Simulation summary

DFT (r2SCAN) run on a-InGaZnO₄, 15 O atoms (those within 4 Å of the defect) at an O vacancy holding one H (charge -1; as H on metal; the missing O was bonded to 2 Ga and 1 Zn; nearest metals Ga at 1.6 Å, Zn at 1.6 Å, Ga at 1.9 Å, Zn at 3.6 Å and Ga at 3.8 Å) (remark: not checked against measurements; a learned potential made the glass; metals trap two of the electrons, and in HSE06 such forms are almost never as stable as charge +1; includes a lasting rearrangement of the glass; without the cell's charged background, about 0.2 eV higher per unit of positive charge) finished: mean O 1s ΔBE (initial state, same atoms, defective minus defect-free) = -0.14 eV